We ran r²SCAN-D4//ωB97X-D3(BJ) on the gas-phase ion-pair formation e⁻ + AlH3(OMe2) → AlH3⁻ + Me2O⁺ + e⁻ (remark: not checked against measurements) and found that its thermochemical threshold energy at 0 K is 9.90 eV.
We ran r²SCAN + a Boltzmann size-effect model on AlScCu2 (Fm-3m, cubic) ((001) top surface, current in that plane and perpendicular to [110], single crystal with fully diffuse surfaces) (remark: not checked against measurements; its bulk resistivity comes from a calculation that missed its lab check) and found that its thin-film resistivity at 295 K (5 nm thick) is 20.9 μΩ cm, its thin-film resistivity at 295 K (10 nm thick) is 17.2 μΩ cm and its thin-film resistivity at 295 K (20 nm thick) is 15.2 μΩ cm.